crystal; space group; case; method; result
orthorhombic Ca2Ag3In5; #36; -; r2SCAN meta-GGA; resistivity times mean free path along worst axis 44.8 ×10⁻¹⁶ Ω m²
hexagonal CrNi7; #187; -; r2SCAN meta-GGA; states at the Fermi level 1.33 per eV per atom
tetragonal AgAuZn2; #123; -; r2SCAN meta-GGA; states at the Fermi level 0.23 per eV per atom
orthorhombic CaIrGa2Al2; #51; -; r2SCAN meta-GGA; "permittivity at 633 nm (ε1) 17; permittivity at 633 nm (ε2) 28"
BaZnCoF6; C2/c; -; r²SCAN+U; elastic constant (C46) -12.3 GPa
tetragonal CaRhIrGe2; #119; -; r2SCAN meta-GGA; "reflectance (450 nm) 39 %; reflectance (550 nm) 47 %; reflectance (633 nm) 47 %; reflectance (650 nm) 48 %"
K3OsN3; Cmcm; -; r2SCAN meta-GGA; formation energy -0.29 eV/atom
tetragonal YIrAs; #109; -; r2SCAN meta-GGA; "interband ε2 (0.5 eV) 41; interband ε2 (0.75 eV) 31; interband ε2 (1 eV) 23; interband ε2 (1.25 eV) 21; interband ε2 (1.5 eV) 21; interband ε2 (2 eV) 14"
tetragonal BaMg2Hf2O7; #139; -; r2SCAN meta-GGA; "field gradient Vzz (Ba) -4.09 ×10²¹ V/m²; field gradient's asymmetry (Ba) 0.00; quadrupole coupling size (Ba) 23.4 MHz; highest NQR line (Ba) 11.7 MHz; field gradient Vzz (Mg) 1.17 ×10²¹ V/m²; field gradient's asymmetry (Mg) 0.00"
Ta3Nb3Sn2; Pmm2; -; r2SCAN meta-GGA; "plasma frequency 3.38 eV; rms Fermi velocity 2.65 ×10⁵ m/s; resistivity times mean free path 12.4 ×10⁻¹⁶ Ω m²; lowest plasma frequency 3.27 eV; highest plasma frequency 3.49 eV; resistivity times mean free path along best axis 12.0 ×10⁻¹⁶ Ω m²"
monoclinic NiTi2S4; #8; -; HSE06 hybrid DFT; "calculated least direct gap 0.35 eV; calculated band gap with spin-orbit coupling 0.25 eV; calculated least direct gap with spin-orbit coupling 0.35 eV"
monoclinic Rb2Tl2Te2Se; #12; -; r²SCAN+rVV10; "absorption of a small sphere in water (400 to 700 nm) 20 μm²/μm³; absorption of a small sphere in water (700 to 1350 nm) 2.2 μm²/μm³"
orthorhombic Hf2CuZn3; #25; -; r2SCAN meta-GGA; "field gradient Vzz (Cu) 5.63 ×10²¹ V/m²; field gradient's asymmetry (Cu) 0.04; quadrupole coupling size (Cu) 30.0 MHz; highest NQR line (Cu) 15.0 MHz"
tetragonal Sc5GaSb2; #140; -; r2SCAN meta-GGA; "states at the Fermi level per eV per atom of its element (Sc 3d) 0.78; states at the Fermi level per eV per atom of its element (Ga 4s) 0.011; states at the Fermi level per eV per atom of its element (Ga 4p) 0.17; states at the Fermi level per eV per atom of its element (Sb 5s) 0.005; states at the Fermi level per eV per atom of its element (Sb 5p) 0.058"
orthorhombic HoNiGe2; #63; -; r2SCAN meta-GGA; "mean Bader charge (Ho) 1.63 e; mean Bader charge (Ni) -0.59 e; mean Bader charge (Ge) -0.52 e"
orthorhombic YO; #70; -; r2SCAN meta-GGA; nearest neighbours (Y–O) 2.24 Å
orthorhombic Ce3Rh2Si2; #57; -; r2SCAN meta-GGA; "largest spin moment within a sphere 0.86 μB; best other order less best altermagnet -8.5 meV per magnetic atom"
orthorhombic Ca4CuAu3; #25; -; r2SCAN meta-GGA; "field gradient Vzz (Cu) -3.65 ×10²¹ V/m²; field gradient's asymmetry (Cu) 0.81; quadrupole coupling size (Cu) 19.4 MHz; highest NQR line (Cu) 10.7 MHz"
bradleyite (Na3Mg(CO3)(PO4)); -; -; r2SCAN meta-GGA; "field gradient Vzz (Mg) 0.57 ×10²¹ V/m²; field gradient's asymmetry (Mg) 0.21; quadrupole coupling size (Mg) 2.76 MHz; highest NQR line (Mg) 0.821 MHz; field gradient Vzz (C) 3.05 ×10²¹ V/m²; field gradient's asymmetry (C) 0.02"
tetragonal TiRhGa5; #123; -; r2SCAN meta-GGA; "colour CIELAB (L*) 77; colour CIELAB (a*) -3; colour CIELAB (b*) 4; colour CIELAB (C*) 5"
orthorhombic AgSnGeS4; #74; Mössbauer hyperfine parameters of 119Sn; r2SCAN meta-GGA; "isomer shift against CaSnO3 or SnO2 (Sn) 1.23 mm/s; quadrupole splitting (Sn) 0.30 mm/s; field gradient Vzz (Sn) -3.42 ×10²¹ V/m²; field gradient's asymmetry (Sn) 0.55"
hexagonal PrCuCd; #189; -; r2SCAN meta-GGA; "colour CIELAB (L*) 80; colour CIELAB (a*) -3; colour CIELAB (b*) 6; colour CIELAB (C*) 7"
hexagonal DyHg3; #194; -; r2SCAN meta-GGA; "unscreened plasma energy of free electrons 5.23 eV; least unscreened plasma energy over polarisations 5.14 eV; plasmonic quality −ε1/ε2 at 633 nm 1.0; sunlight absorbed by an opaque piece 29 %; daylight through a 10 nm film 30 %; mean interband ε2 from 800 to 2500 nm 50"
Ba2Ir2InSn3; Cm; -; r2SCAN meta-GGA; "field gradient Vzz (In) 11.5 ×10²¹ V/m²; field gradient's asymmetry (In) 0.13; quadrupole coupling size (In) 214 MHz; highest NQR line (In) 35.6 MHz"